Compound & Space group & Case & Method & Remark & Result \\
\hline
Al2O3/Si(001) & - & Al atom (bonded to 4 O at 1.72 to 1.95 Å; 3.6 Å from the defect's centre; 3.0 Å into the amorphous Al2O3 from the interface) at a Si dangling bond (backed by two Si and one O) (charge +1; 0.1 Å into the Si from the interface) in a stack & r2SCAN ΔSCF on HSE06 geometries & atoms' shifts narrowly missed their lab check; one small model of the interface; the frozen core made Al's shifts 12% off in test molecules & EB − ⟨EB⟩ for Al 2p (average taken inside the amorphous Al2O3 without the defect) 0.77 eV \\
Ru(0001)-(1×1)-H with H in all fcc hollows & - & surface Ru atom (bonded to 2 H and 9 Ru, and to S of the adsorbate; 0.1 Å above the adsorbate-free surface's top heavy atom; one of 2 alike) beside intact adsorbed SO2, adsorbed at a surface density of 0.99 × 10¹⁴ per cm² & r2SCAN+rVV10 & a bond of the surface opens & length of the Ru–H bond 1.83 Å; d_min(Ru–Ru) 2.65 Å; largest bonded Ru–Ru distance 2.75 Å; Ru(surface)-S(adsorbate) bond distance 2.29 Å \\
GaN(0001) at θ(Cl) = 0.75 ML with respect to top-layer Ga & - & etch step *GaCl2 + HCl(g) → *GaCl2-Cl + H (on 1 N), where Cl is shared with Ga and Ga (HCl splitting its H-Cl bond), surface unit cell of 1.05 nm² & r2SCAN+rVV10 & the polar slab has an unscreened field & ZPE correction to the adsorption energy before reaction 0.03 eV; zero-point vibrational energy correction to the reaction energy, separated reactants to product 0.15 eV \\
4H-SiC & - & antisite Si on the C sublattice complexed with antisite Si on the C sublattice (SiC–SiC), 4H structure, net charge +2, Cs-symmetric geometry & HSE06 at r2SCAN's lattice & - & average distance between the defect Si atom and 3 neighboring Si atoms 2.185 Å \\
α-cristobalite SiO2(101) surface with 4.9 single silanol groups per nm² & - & O atom (in C2H3Cl2HfO2; bonded to C and Hf; one of 2 alike) of the adsorbed product of the step O-HfCl3* + AcOH → O-HfCl2(OAc)* + HCl (earlier: HfCl4 binds at O-H and loses Cl as HCl), adsorbed at a surface density of 0.61 × 10¹⁴ per cm² & HSE06 ΔSCF on r2SCAN+rVV10 geometries & not checked against measurements; the product may have lower forms & chemical shift ΔEb of the oxygen 1s binding energy relative to oxygen bonded to carbon in AcOH vapour 0.03 eV \\
Zn4SeS3 & P-43m & C on S's site, an ordered alloy & r2SCAN with HSE06 band edges & - & zero-phonon line for hole capture in charge state -2 1.87 eV; Franck–Condon relaxation energy on hole trapping by the -2 charge state 0.49 eV; average vibrational quantum for hole capture by a center of charge -2 24 meV; Huang–Rhys factor (lower bound) for hole capture in the -2 charge state 20.6; classical hole capture barrier from the configuration coordinate diagram (initial charge -2) 0.96 eV; FWHM at 300 K of the luminescence from hole capture by a centre of charge -2 0.39 eV \\
one Li atom on free-standing monolayer h-BN with a single B vacancy, at 4% biaxial tension & - & where it lands & r2SCAN+rVV10 & this method missed its lab check & absolute out-of-plane displacement from the sheet mid-plane 1.12 Å \\
anatase TiO2(101) fluorinated to 5.2 terminal plus 5.2 bridging F per nm² & - & etch step *TiF2 + HCl(g) → *TiF2-Cl + H (on 1 O) (HCl splitting its H-Cl bond), 1.16 nm² supercell & HSE06-D3(BJ)//r2SCAN+rVV10 & not checked against measurements & adsorption energy ΔE_ads of the unreacted species (more negative = more strongly bound) -0.21 eV; energy of reaction (infinitely separated reactants to product) 1.24 eV; ΔE of the same dissociation, separated reactants to lowest-energy product found, bonding not necessarily as in the equation 0.90 eV \\
amorphous phase of In-Ga-Zn-O with 1:1:4 cation stoichiometry & - & Zn atom (bonded to 4 O; 3.16 Å from the defect) at an O vacancy (charge +2; the missing O was bonded to 1 Ga and 2 Zn; nearest metals Zn at 2.1 Å, Zn at 2.3 Å, Ga at 2.9 Å, Zn at 3.1 Å and Zn at 3.2 Å) & r²SCAN & not checked against measurements; a learned potential made the glass; without the cell's charged background, about 0.2 eV higher per unit of positive charge; with the core hole its sign may differ & initial-state contribution to the Zn 1s binding energy shift from the average over Zn atoms in the defect-free film 0.23 eV; Zn 1s BE shift (initial state only, same atom, defective minus pristine) 0.02 eV \\
CuAu-I ordered InGaAs2 & P-4m2 & Cr on Ga's site, net spin 3 μB at charge 0 and 4 μB at charge -1 & DD-r2SCAN & such barriers missed their lab check, and real ones can be far lower & classical barrier for electron capture at charge state 0 (configuration-coordinate diagram) 0.00 eV; Marcus barrier height for electron trapping at the defect with charge 0 0.00 eV; ΔEb for h⁺ capture (Marcus), initial charge state -1 0.26 eV \\
sinoite (Si2N2O) & - & P incorporated on the Si sublattice complexed with B incorporated on the Si sublattice (PSi–BSi), charge -1, spin 1/2, about C1 symmetry, nucleus: N with 1 P at 1.73 Å and 2 Si at 1.73 to 1.74 Å, 1.73 Å from the atom with the most spin & DD-PBE0 on HSE06 geometries & this charge is never the stable one & isotropic ¹⁴N hfcc 47.0 MHz; axial part b of the ¹⁴N hyperfine interaction (A∥ = a_iso + 2b) 2.82 MHz; quadrupolar coupling constant CQ for nitrogen-14 -2.86 MHz; Voronoi atomic spin population ρ 0.075 electrons \\
H2 adsorbed on the N(CH3)2-precovered (4.3 nm⁻²), Al/Ni-terminated NiAl(110) surface & - & 0.94 nm² surface supercell & rev-vdW-DF2 & - & Bader net charge Q_ads 0.00 e; adsorption-induced work function change -0.01 eV; wavenumber of the stiffest harmonic adsorbate mode 4281 1/cm \\
amorphous In-Ga-Zn oxide (In:Ga:Zn = 1:3:6) & - & O atom (bonded to 2 In and 1 Zn; to 2 In and 2 Zn without the defect; 3.99 Å from the defect) at an O vacancy holding one H (charge -1; as H on metal; the missing O was bonded to 1 In, 1 Ga and 2 Zn; nearest metals Zn at 1.9 Å, Zn at 2.0 Å, Ga at 2.0 Å, In at 2.2 Å and Zn at 2.8 Å) & r²SCAN & such values missed their lab check; a learned potential made the glass; it may ionize in a larger cell; metals trap two of the electrons, and in HSE06 such forms are almost never as stable as charge +1; the sign means little, as η is near 1 & ¹⁷O quadrupolar coupling constant C_Q 5.15 MHz; ηQ 0.94 \\
WC & P-6m2 & Fe interstitial defect (Fe_i) & r²SCAN & - & Bader charge on Fe -0.13 e; atomic magnetic moment of iron 0.84 Bohr magnetons; relaxation volume ΔV_rel 13.6 Å^3; minimum Fe-C distance 1.84 Å; minimum Fe-W distance 2.32 Å \\
solid C12H24B2O4 (SMILES CC1(C)OB(B2OC(C)(C)C(C)(C)O2)OC1(C)C) & - & molecular crystal, space group P21/c, 2 formula units per primitive cell, an ordered model of a disordered crystal & rev-vdW-DF2 & this method missed its lab check on differences between like compounds; probably too high, as the crystal has no thermal expansion or disorder; a very soft mode may overstate the entropy and pressure & S_gas − S_solid at 298 K and 1 bar 218 J/(mol K) \\
γ-InSe (R3m) with 6.25 % of the Se atoms substituted by Cl, i.e. 1.1×10²¹ Cl per cm³ & - & bulk layered crystal, periodic array of neutral dopants, site bound to 3 In within the top half of its layer (z axis), at the pristine r2SCAN+rVV10 lattice, spin-orbit coupling not included & LAK on r2SCAN+rVV10 geometries & not checked against measurements; the conduction band edge is ill-defined & energy change from undoped to doped crystal for the lowest majority-spin sublevel of the conduction band minimum -0.511 eV; spectral weight (lowest level of the split CB edge, majority spin) 31 %; shift of the second-lowest majority-spin component of the split CBM relative to the undoped CBM 0.037 eV; spectral weight of the second-lowest CBM-derived level (majority spin) 65 % \\
Ge & Fd-3m & N on Ge's site at the 90° Shockley partial, Burgers vector 1/6⟨112⟩, line along ⟨110⟩, glide plane (111), core structure: glide set, with the double-period reconstruction, one defect per 16.1 Å of line & HSE06 on r2SCAN geometries & not checked against measurements; an electronic state is unsure & most stable charge state at the dislocation core with the Fermi level at mid-gap -1 e; equilibrium charge state q in the bulk for EF = E_VBM + Eg/2 -1 e; Fermi level above the bulk VBM at which the defect at the core changes between charge states +1 and -1 0.22 eV; (+1/0) transition level above the bulk valence band maximum for the defect in bulk material 0.34 eV; (0/-1) transition level above the bulk valence band maximum for the defect in bulk material 0.36 eV \\
baddeleyite-type HfO2 & - & Sc incorporated on the Hf sublattice complexed with S incorporated on the O sublattice (ScHf–SO), charge +1, on the O site with 3 Hf at 2.04 to 2.14 Å, atom: Sc with 6 O at 2.02 to 2.29 Å and 1 S at 2.46 Å, part of the defect & PBEsol ΔSCF on r2SCAN geometries & such values missed their lab check, which had only other elements & Sc 2p core-level binding energy shift relative to substitutional Sc on the Hf site in charge state -1 0.15 eV \\
beryllium interstitial in amorphous Ni60Nb40 & - & relaxation started from the biggest holes in the network, averaged over sites & r²SCAN & a learned potential made the glass & magnetic moment of Be at rest 0 Bohr magnetons; dNN of Be at its relaxed site 2.10 Å \\
amorphous In-Ga-O with In:Ga = 1:5 & - & O atom (bonded to 1 In and 2 Ga; 3.44 Å from the defect) at interstitial H (charge +1; as a hydroxyl; nearest metals Ga at 2.5 Å, Ga at 2.6 Å, In at 2.8 Å, Ga at 2.8 Å and In at 2.9 Å) & LAK on r2SCAN geometries & such values missed their lab check; a learned potential made the glass & ¹⁷O quadrupolar coupling constant C_Q 4.31 MHz \\
Hf & P63/mmc & Cl migration by the interstitial mechanism & r²SCAN & not checked against measurements & migration energy for three-dimensional diffusion excluding zero-point energy 2.21 eV; Em (3D diffusion, with ZPE) 2.18 eV \\
Cu_i near the a-Al2O3/a-InGaZnO4 interface & - & 1.2 Å into the amorphous InGaZnO4 from interface 1, bonded to 4 O at charge +3, bonded to 3 O at charge +1, Fermi level at the VBM of amorphous InGaZnO4, against fcc Cu & HSE & one site in one model; not converged with the cell's size; a hybrid's energy for a metal is a doubtful reference; not checked against measurements & ΔEf, charge state +3 -3.82 eV \\
bromellite (BeO) & - & Sr incorporated on the Be sublattice (SrBe) & HSE & - & highest stable charge q 1 e; minimum stable charge q_min -2 e \\
NbAs & I41md & free-standing 1.73 nm thick (100) film, 10 atomic layers, 300 K, current along [010], by projection on atomic spheres & r²SCAN & magnetic here, unlike the bulk, perhaps spuriously; functionals differ widely on its moments & relative contribution of atomic layer 7 from the top (niobium and arsenic) to the ballistic conductance 5.7 %; relative contribution of atomic layer 8 from the top (niobium and arsenic) to the ballistic conductance 8.9 %; relative contribution of atomic layer 9 from the top (niobium and arsenic) to the ballistic conductance 10.2 %; relative contribution of atomic layer 10 from the top (niobium and arsenic) to the ballistic conductance 19.3 % \\